Simulation summary

According to RPBE ΔSCF on r²SCAN+rVV10 geometries, a W atom (in ClW; bonded to Cl, and to 4 Mo of the surface) of reacted WCl5 (split into ClW (on Mo) and 4 × Cl (on Mo)) on bare Mo(110) surface (at a coverage of 0.89/nm²) (remark: not checked against measurements; other products may be lower; less sure for a transition metal in a compound) has a XPS chemical shift of W 4f7/2 vs. W bonded to 6 F in WF6(g) (adsorbate-free surface work function added) of -9.78 eV.
At the LAK on r²SCAN geometries level, a Zn atom (bonded to 3 O; to 4 O without the defect; 2.60 Å from the defect) at an O vacancy holding one H (charge +1; as H on metal; the missing O was bonded to 2 Ga and 2 Zn; nearest metals Ga at 1.8 Å, Ga at 1.9 Å, Zn at 2.6 Å, Zn at 3.3 Å and Zn at 3.6 Å) in low-density amorphous structure of InGaZnO4 at 5.24 grams per cubic centimetre (remark: such values missed their lab check; a learned potential made the glass) shows a ⁶⁷Zn C_Q of 55.9 MHz.
According to r²SCAN+rVV10//rev-vdW-DF2, SiH2F(a) → SiHF(a) + H(a) on the Ir(111) facet (remark: not checked against measurements) has a reaction energy at infinite separation of the adsorbed species of -1.27 eV.
At the r²SCAN+rVV10 level, a C atom (bonded to 3 C, and to Ru of the surface) of intact adsorbed Pt(MeCp)Me3 on bare RuAl(110) (coverage 1.00 per nm²) (remark: partly dissociated, with a bond stretched by over 18%; at best metastable, as a reacted form is lower) shows a minimum bond distance r_min(C–C) of 1.44 Å, a d_max(C–C) of 1.50 Å, a bond length between adsorbate C and surface Ru of 2.25 Å and a height above the topmost non-hydrogen atom of the adsorbate-free surface of 2.3 Å.
At the r²SCAN+rVV10 level, a C atom (bonded to H, 2 C and Sc; C-C 1.42 to 1.43 Å, C-Sc 2.43 Å) of intact adsorbed ScCp3 on α-cristobalite SiO2(101) surface with 4.9 single silanol groups per nm² (at a coverage of 0.61/nm²) (remark: partly dissociated, with a bond stretched by over 18%) shows a C–H bond length of 1.08 Å and a height above the topmost non-hydrogen atom of the adsorbate-free surface of 1.3 Å.
According to harmonic transition-state theory on RPBE//rev-vdW-DF2, the reaction Ta(NH2)F3* + H* → Ta(NH2)F2* + HF* on N-terminated ε-TaN(10-11) (remark: freeing the products takes more than this barrier; a reactant or product has no intact minimum) has a log10 of the forward rate constant in s⁻¹ at 200 °C, per site at unit coverages of -13.0, a log10 of the forward rate constant in s⁻¹ at 300 °C, per site at unit coverages of -8.4 and a log10 of the forward rate constant in s⁻¹ at 400 °C, per site at unit coverages of -5.1.
According to r2SCAN, an O atom (bonded to 2 In and 2 Ga; 3.11 Å from the defect) at an O vacancy (charge +2; the missing O was bonded to 2 In and 1 Ga; nearest metals Ga at 2.2 Å, In at 2.5 Å, In at 2.6 Å, Ga at 3.1 Å and In at 3.4 Å) in amorphous InGaZnO_x (In/Ga/Zn molar ratio 1/4/1) (remark: such values missed their lab check; a learned potential made the glass) has a ¹⁷O quadrupolar coupling constant C_Q of -2.46 MHz and a η_Q of 0.35.
According to r²SCAN+rVV10 on r²SCAN geometries, brittle cleavage parallel to the (211) crystallographic plane of NbC (space group Fm-3m) (a cut that shares one atomic plane's atoms between the two sides, with C outermost on one side and Nb on the other) (remark: not checked against measurements; r2SCAN probably overstates the clean faces' magnetism; this cut was chosen for its relaxed work, and a flat one may break fewer bonds) has a sum of the unrelaxed surface energies of the two cleavage faces (γ_1 + γ_2) of 9.01 J/m^2 and an ideal cleavage strength (rigid separation, estimated at the opening where the r2SCAN stress peaks) of 55.2 GPa.
At the BEEF-vdW on rev-vdW-DF2 geometries level, an ordered monolayer of the thiol C6H5F9S (R-SH → RS* + ½ H2, R = 1H,1H,2H,2H-perfluorohexyl) on clean tungsten (110) surface (molecules packed at 3.54 per nm², 1 to a cell) (remark: not checked against measurements) shows a reaction energy per molecule relative to the uncoated surface and gas-phase molecules (negative = favorable) of -2.48 eV and a substrate work function before coating of 5.06 eV.
According to r2SCAN, an O atom (bonded to 1 In and 3 Zn; 3.84 Å from the defect) at interstitial H (charge -1; as H on metal; nearest metals Zn at 1.7 Å, In at 1.8 Å, Zn at 2.6 Å, Ga at 3.2 Å and Zn at 3.2 Å) in amorphous InGaZnO_x (In/Ga/Zn molar ratio 1/1/4) (remark: not checked against measurements; a learned potential made the glass; usually not the lowest form at this charge; without the cell's charged background, about 0.2 eV higher per unit of positive charge; with the core hole its sign may differ) has an initial-state ΔBE(O 1s) vs. the O mean in the defect-free film of -0.12 eV and a defect-induced initial-state shift in the O 1s binding energy of the same atom of -0.46 eV.
According to ωB97M-V/SMD//B3LYP-D4, the sixth transition state in the aqueous cleavage of the Si-N bond of Si(NH2)2(OH)-NHSiH3 (a cluster model of silicon nitride) by two HF (3 further explicit waters, etchant at 1 mol/L, its parts already together, associative path; at this point: Si-N breaks) has a bond order (Wiberg) of the Si–N linkage to the departing fragment of 0.16, a q_IAO(central Si) of 1.87 e and a net atomic charge of the leaving N from IAO population analysis of -0.99 e.
At the r2SCAN level, Ti substituting for Si at the Σ11 (113)[1-10] symmetric tilt grain boundary in fluorite CoSi2 (2.13 solute atoms per nm²) shows a minimum Ti-Co distance of 2.35 Å, a minimum Ti-Si distance of 2.62 Å and a grain boundary expansion relative to the clean boundary, measured along the boundary normal of 0.06 Å.
At the harmonic transition-state theory on optB88-vdW//rev-vdW-DF2 level, Al(N(CH3)2)3* + TaI5* → Al(N(CH3)2)3I* + TaI4* on the Al-terminated Al3Ta(110) surface (remark: the same calculation in rev-vdW-DF2 missed its lab check on barriers) shows a log10 of the forward rate constant in s⁻¹ at 200 °C, per site at unit coverages of 2.7, a log10 of the forward rate constant in s⁻¹ at 300 °C, per site at unit coverages of 4.5, a log10 of the forward rate constant in s⁻¹ at 400 °C, per site at unit coverages of 5.7 and a log10 of the backward rate constant in site⁻¹ s⁻¹ at 300 °C and unit coverages of -1.5.
According to B2GP-PLYP-D3(BJ)//ωB97X-D3(BJ), the gas-phase dissociative electron attachment e⁻ + GaMe3(PH3) → GaMe3⁻ + PH3 (remark: not checked against measurements) has a thermodynamic threshold energy at 0 K of 0.53 eV.
According to ωB97M-V/SMD//B3LYP-D4, the aqueous cleavage of the Si-Si bond of Si(OSiH3)(SiH3)(OH)-SiH3 (a cluster model of silicon with oxygen) by OH⁻ (3 additional explicit H₂O, etchant at 1 mol L⁻¹, associative reaction path) (remark: this method missed its lab check; the change with temperature is unreliable) has a Δ‡G at 80 °C (greatest increase from the reactants or any preceding local minimum) of 52.2 kJ mol⁻¹ and a log10 of the reaction rate per bond in 1/s from the Eyring equation at 80 °C with 1 M etchant of 5.1.
According to transition-state theory on rev-vdW-DF2//r²SCAN+rVV10, the reaction O-H* + HfCl4 → O-HfCl3* + HCl at a full inhibitor layer of butylamine (bound by BuNH2 + OH* → C4H10N* + H2O; 4.2 per nm²), less one molecule per cell, on a-HfO2 slab with 6.7 surface OH per nm² (10 Pa gas pressure, 1.19 nm² cell) (remark: not checked against measurements; an unconfirmed saddle; one patch of a glass that a learned potential made; with estimated vibrations) has an Arrhenius activation energy of the reaction from the adsorbed state at 250 °C of 0.99 eV, a log10(k/s⁻¹) from the adsorbed state at 250 °C of 3.6, a log10 of the rate constant of the reverse reaction in s⁻¹ at 250 °C of 11.9 and a log10 of the probability of reaction per gas-surface collision at 250 °C of 0.0.